Tl7AgTi8W8O40F8 [Cm, monoclinic] / HSEsol / net magnetic moment μ: 0.00 μB per atom
IrBi2 [P21/c] / r2SCAN+rVV10 / volume: 24.7 Å³/atom
La5Bi4Se (lanthanum bismuth selenide) [Immm, orthorhombic], (010) face / r2SCAN+rVV10 / work function φ: 3.36 eV
Li2IrAl [F-43m] / r²SCAN / mass density: 7.38 g/cm^3 / energy above the convex hull of competing phases: 35 meV atom⁻¹ / cohesive energy (E_coh): 3.96 eV/atom / N(E_F): 0.27 per eV per atom
V6PdGe [Pm-3] / r²SCAN / mass density: 7.33 g/cm^3 / energy above the convex hull of competing phases: 28 meV atom⁻¹ / cohesive energy (E_coh): 4.75 eV/atom / N(E_F): 1.15 per eV per atom
Lu3B5O12 [Pmna, orthorhombic] / HSE / computed direct band gap: 7.24 eV
Na2BSO4F3 [P-1, triclinic] / r2SCAN+rVV10 / B_0: 35 GPa
Zr8N5 (zirconium nitride) [R-3m, rhombohedral] / r²SCAN / formation enthalpy: -1.53 eV/atom
AlWO4 (aluminum tungsten oxide) [C2/m, monoclinic], (31-1) face / r2SCAN+U / surface energy σ: 1.54 J m-2
ordered CuAlTe1.5Se0.5 [C2, monoclinic] / derived from HSE06, and from the study of doping limits (r2SCAN, against HSE06's band edges) / width of the Fermi-level window between the doping limits: 1.13 eV
V5Mo4Al intermetallic [C2/m, monoclinic] / r2SCAN+rVV10 / volume: 14.2 Å³/atom
Y2AlGe (yttrium aluminum germanide) [Amm2, orthorhombic] / r²SCAN / net magnetic moment μ: 0.00 μB per atom
Li3MgAg6 intermetallic [P2_1/m, monoclinic] / r²SCAN / volume: 16.4 Å³/atom
SrGaAsO [Cmcm, orthorhombic] / G₀W₀@r2SCAN / computed G0W0 band gap: 1.52 eV
BaAuTl3 intermetallic [I4mm, tetragonal] / r²SCAN / volume: 30.4 Å³/atom
calcium pyrovanadate (Ca2V2O7) [P-1, triclinic], gap: HSE06, wavelength: 589, thickness: 500 / r2SCAN with independent particles and HSE06's gap, where absorption reaches 1 per μm (remark: by direct transitions alone, 0.11 eV above the indirect gap) / absorption onset (α = 1 μm⁻¹): 4.67 eV